Simulation summary

monoclinic HfO2 [P21/c], interstitial Co, charge +3, spin 1, about Ci symmetry, nucleus: Hf with 7 O at 2.01 to 2.30 Å, 4.72 Å from the atom with the most spin, mean of 2 alike; r2SCAN on HSE06 geometries (remark: hardly checked against measurements for such a metal; the isotropic part lacks core polarization); isotropic hyperfine coupling constant of ¹⁷⁷Hf: 0.90 MHz; axial hyperfine constant b of hafnium-177 with A∥ = a + 2b: 0.39 MHz